Simulation summary

DFT-r2SCAN run on cubic ZnS (F-43m) with Ga/(Ga+Zn) = 3.12% (8.0×10²⁰ cm⁻³), neutral impurities periodically arranged on sites of -43m symmetry, cell dimensions from r2SCAN for the undoped crystal (remark: not checked against measurements) finished: interatomic distance from Ga averaged over its first nearest neighbors (1NN) = 2.456 Å, distance of Ga from the ideal lattice position = 0.00 Å, magnetic moment per dopant atom = 0.93 μB, mean bond distance between the atom to be replaced and its first neighbours in the perfect host crystal = 2.334 Å